Compound; Symmetry; System; Method; Remark; Result
Al1 Ca4 Zn1; P4/mmm; neutral aluminum on the calcium site (AlCa) (4-fold site), supercell size: 24 atoms, reference: pure elements; mBEEF; doubtful: it includes the strain energy of another functional's geometry; energy of formation -0.23 eV
I2 Rb1 Tl1(10-10); R-3m; 4.3 Å thick; r2SCAN; -; surface energy per unit area 0.19 J/m2
C1 N2 Nb1 Ta2; P3m1; oxygen dopant on a nitrogen site (ON) (next to 6 Ta), on 1 of 8 sublattice sites; r2SCAN; -; ΔE_sub -1.71 eV
CsNaPb2Br6; R3; neutral Br vacancy (site 2 of 2), 30-atom cell, from the pure elements; mBEEF; doubtful: it includes the strain energy of another functional's geometry; energy of formation 2.96 eV
PdBiAs; P213; (001) surface, 6.3 Å film; HSE06; -; computed energy band gap 0.00 eV
O4 Sr1 U1; R-3m; -; MVS; -; computed min. direct gap 2.702 eV
Al2 C4 W3 Zr3; P-3m1; manganese dopant on a tungsten site (MnW) (6-fold site), on 1 of 12 sublattice sites; HSE06; doubtful; ΔE_sub 1.22 eV
As3 Ga6 In2 Sb5; Fmm2; neutral antimony self-interstitial (Sb_i), supercell size: 32 atoms, reference: pure elements; MS-PBEl; doubtful: it includes the strain energy of another functional's geometry; energy of formation 3.09 eV
Bi1 Mg5(10-10); P-62m; 4.8 Å thick; PBEsol; -; electron work function 3.57 eV
Au1 Mn1 Se4; P2/m; -; LDA; -; "D(E) averaged from about 0.4 eV below to about 0.4 eV above E_F 0.423 states/eV per atom; DOS spin polarization near E_F -47.46 %; maximum local spin moment 2.175 Bohr magnetons"
O1 Sc4(110); Cmce; 8.4 Å thick; HSE06; -; electron work function 2.77 eV
Mg1 Rh1 Zn1 Zr1; F-43m; -; MACE-MPA-0 (machine-learned potential); -; ΔH_f -0.47 eV per atom
Ru1 Sc2 Zn2(110); I4/mmm; 9.1 Å thick; HISS; -; computed energy band gap 0.00 eV
Ge1 Hg1 Rb2 Se4; I-4; -; PBEsol; without LO-TO splitting; highest phonon wavenumber at q = 0 (without LO–TO splitting) 265 cm-1
Au3 Ga4 La2 Mg1; P-4m2; neutral gallium-site vacancy (VGa) (site 2 of 3), supercell size: 30 atoms, reference: pure elements; r2SCAN+SOC; doubtful: it includes the strain energy of another functional's geometry; energy of formation 1.50 eV
P1 S4 V1; C2/m; -; PBEsol+DMFT; -; "largest persistent d-electron local moment in the paramagnet 1.474 Bohr magnetons; largest instantaneous d-shell magnetic moment 2.193 Bohr magnetons"
S5 Sc6 Si1(010); C2/m; 16.5 Å thick; PBEsol; -; electron work function 3.05 eV
Pb8 S1 Se1 Te6; P-1; -; PBEsol; doubtful: the result may have an error that comes from the set-up or the analysis; harmonic mean of the directional hole effective masses 0.099 mₑ
S4 Se1 Sn4; I4/m; -; PBEsol+D3(BJ); doubtful: it includes the strain energy of another functional's geometry; ΔH_f -0.52 eV per atom
Al1 Ga1 Te2; Cm; -; r2SCAN+rVV10; doubtful; electron effective mass m* 0.27 mₑ
Ga2 Mg3 Rh1; Immm; -; PET-MAD-S 1.6 (machine-learned potential); doubtful: it relaxed to a cell whose proportions differ from the given one's by over 8%; bulk modulus K 67 GPa
cubic La2O3; Ia-3; Sr substituting for La (site 1 of 2), 1 in 16; MACE-MPA-0 (machine-learned potential); -; ΔE_sub 2.71 eV
LiVTiSe4; Cm; (010) surface, 6.9 Å film; r2SCAN; -; computed energy band gap 0.50 eV
Cr4 Se8 Ti1; P-3m1; tellurium dopant on a selenium site (TeSe) (4-fold site), on 1 of 16 sublattice sites; PBEsol; -; "D(E) averaged from about 0.4 eV below to about 0.4 eV above E_F 0.475 states/eV per atom; DOS spin polarization near E_F 42.11 %; total spin magnetic moment of the cell 21.45 Bohr magnetons; maximum local spin moment 2.709 Bohr magnetons"